{"formula": "α-cristobalite SiO2(101) with 4.9 single silanols per nm²", "case": "O atom (in BClHO; bonded to H and B; accepting an H bond from O, donating an H bond to O) of the adsorbed product of the step O-BCl2* + H2O → O-BCl(OH)* + HCl (earlier: BCl3 binds at O-H and loses Cl as HCl), coverage 0.61 per nm²", "xc": "r2SCAN+rVV10", "remark": "the product may have lower forms", "length of the O–H bond [Å]": 0.98, "length of the O–B bond [Å]": 1.35, "r(H···A) as hydrogen-bond acceptor from O–H [Å]": 2.04, "d(H···O) of the donated H-bond [Å]": 1.89, "vertical distance above the highest heavy atom of the adsorbate-free surface [Å]": 1.3}